First-principles data

Compound & Space group & Case & Theory & Remark & Result \\
\hline
an O vacancy near the interface of SiO2 on 4H-SiC(1-100) & - & 0.3 Å into the amorphous SiO2 from interface 2, at a site bonded to 2 Si & r2SCAN & one site in one model; shallow levels aren't counted & stable charge across the gap of 4H-SiC 0.00 e \\
monoclinic ZrO2 & P21/c & Ir on Zr's site & HSE06 & spin-orbit coupling matters here, and is left out; less sure for a partly filled d or f shell; the host's gap may be too narrow & transition level above valence band (-1/-3) 4.22 eV; transition level below conduction band (-1/-3) 1.04 eV \\
iPrOH adsorbed on diamond(100)-(2×1), with one H on each dimer atom & - & associative (non-dissociative) adsorption at 0.99 nm⁻² & rev-vdW-DF2//r²SCAN+rVV10 & not checked against measurements & adsorption energy (negative if bound) -0.26 eV \\
Ru-doped stepped Mo(321) (one substitutional dopant in the top plane) & - & - & r²SCAN+rVV10 on rescaled rev-vdW-DF2 geometries & the same calculation in rev-vdW-DF2 missed its lab check on pure metals & substitution energy (Ru taken from solid Ru, Mo returned to solid Mo) -0.25 eV; segregation energy (from the like site 4.0 Å deep, negative if this site is favored) -0.78 eV \\
GaAs & F$\bar{4}$3m, No. 216 & ordered alloy with B substituting for 1 of 8 Ga atoms, charge-neutral Ga$_7$BAs$_8$ cell with F$\bar{4}$3m symmetry, sheared on the (111) plane in the [11$\bar{2}$] direction, remaining stresses relaxed to zero & PBEsol & not checked against measurements; earlier instabilities weren't tested & ideal shear strength (first peak of the true stress) 5.10 GPa; engineering shear strain at the peak stress 24.5 %; change in the ideal shear strength from the pure host's 1.1 % \\
amorphous HfO$_2$ with 6.7 × 10¹⁴ OH cm⁻² originally, after conversion of 1.7 × 10¹⁴ cm⁻² of them to Br & - & lateral cell area of 1.20 nm² & r²SCAN+rVV10 & a rebuilt layer, which a real surface needn't reach; one patch of a glass that a learned potential made & highest occupied level of the slab (relative to vacuum) -6.59 eV; lowest unoccupied level of the slab (relative to vacuum) -2.50 eV \\
(110) 180° DW in polar Pca21-phase Hf$_{0.5}$Zr$_{0.5}$O$_2$ & - & with the tetragonal pattern kept and the polar layers shifted by half a cell, cations ordered in planes that alternate along a & r²SCAN+rVV10 & not checked against measurements & computed band gap (of a single domain, on the supercell's k-mesh) 4.62 eV; computed band gap (with the walls, on the supercell's k-mesh) 4.62 eV; valence band edge relative to a single domain's 0.04 eV; conduction band edge relative to a single domain's 0.04 eV \\
the gas-phase dissociation IrCp(CO)(SMe2)⁺ → IrCp(SMe2) + CO⁺ & - & - & ωB97M-V//ωB97X-D3(BJ) & not checked against measurements; a ground state's spin is unsure & dissociation energy at 0 K 10.80 eV \\
amorphous Ga-Zn oxide (Ga:Zn = 5:1) & - & Zn atom (bonded to 4 O; 3.53 Å from the defect) at an O vacancy holding one H (charge -1; as H on metal; the missing O was bonded to 3 Ga; nearest metals Ga at 1.3 Å, Ga at 2.0 Å, Ga at 2.4 Å, Ga at 3.0 Å and Ga at 3.5 Å) & r2SCAN & not checked against measurements; a learned potential made the glass; metals trap two of the electrons, and in HSE06 such forms are almost never as stable as charge +1; without the cell's charged background, about 0.2 eV higher per unit of positive charge; with the core hole its sign may differ & initial-state Zn 1s binding-energy shift (relative to its element's mean in the defect-free film) 0.31 eV; initial-state Zn 1s binding-energy shift (relative to the same atom without the defect) -0.08 eV \\
bixbyite In$_2$O$_3$ & Ia$\bar{3}$, No. 206 & (Zr$_{\mathrm{In}}$ + v$_{\mathrm{In}}$) complex, Q = -2 e, one In site with CN = 6, d(In–O) = 2.18 Å, the other with CN = 6, d(In–O) = 2.13–2.23 Å & r2SCAN & - & Bader charge of O (one atom 1.5 Å from the defect's centre) -1.27 e; Bader charge of O (one atom 1.6 Å from the defect's centre) -1.28 e; Bader charge of O (one atom 2.8 Å from the defect's centre) -1.25 e; Bader charge of O (mean over 2 atoms 2.9 Å from the defect's centre) -1.32 e; Bader charge of In (mean over 2 atoms 2.9 Å from the defect's centre) 1.94 e; Bader charge of O (one atom 3.1 Å from the defect's centre) -1.25 e \\
clean W(110) surface & - & reaction Mo(MeCp)(CO)2(NO) → O* + C8H7MoNO2* (Mo(MeCp)(CO)2(NO) = dicarbonyl(methylcyclopentadienyl)(nitrosyl)molybdenum) at a full inhibitor layer of butanethiol (bound by BuSH → C4H9* + S* + ½ H2; 2.7 per nm²), lateral cell area: 1.48 nm² & optB88-vdW//r²SCAN+rVV10 & not checked against measurements; the inhibitors move aside, over an unknown barrier & reaction energy (from the separated reactants to the adsorbed products) -4.68 eV \\
hydroxylated β-Ga$_2$O$_3$(010) with a terminal-OH coverage of 5.8 per nm² and a bridging-OH coverage of 5.8 per nm² & - & reaction O-GaMe2* → O-Ga(CH2)* + CH4 (hydrogen transfer between ligands; following O-H* + GaMe3 → O-GaMe2* + CH4; the grafted Ga is bonded to one O and one OH of the surface), 1.37 nm² slab cell & RPBE//r²SCAN+rVV10 & not checked against measurements; other bonds change too & reaction energy (to the separated products) -0.32 eV; reaction energy (to the adsorbed products, before desorption) -0.27 eV; desorption energy of the gaseous product -0.06 eV \\
elementary step Ir(CH$_2$CHCH$_2$)(CO)* → Ir(CO)* + CH$_2$CHCH$_2$* on IrAl(110) with mixed Al/Ir termination & - & - & rev-vdW-DF2 & this method missed its lab check & activation barrier from the adsorbed reactant 1.18 eV \\
cubic Sc2O3 & Ia-3 & N on O's site next to a vacancy of O, charge +1, atom: N with 4 Sc at 1.99 to 2.29 Å, part of the defect & r2SCAN & - & Bader charge of N (ground state) -1.76 e \\
low-density amorphous InGaZnO$_4$ (5.53 g/cm³) & - & O atom (bonded to 2 In and 1 Zn at 1.97 to 2.07 Å), defect-free, melt-quenched sample 8 & r2SCAN & such values missed their lab check; a learned potential made the glass & quadrupole coupling C_Q of ¹⁷O 5.03 MHz; field-gradient asymmetry η 0.34 \\
substitutional Si atom in the top layer of Pd(100) & - & - & BEEF-vdW on rescaled rev-vdW-DF2 geometries & the same calculation in rev-vdW-DF2 missed its lab check on pure metals & substitution energy (Si taken from solid Si, Pd returned to solid Pd) -2.11 eV; segregation energy (from the like site 3.9 Å deep, negative if this site is favored) -0.31 eV \\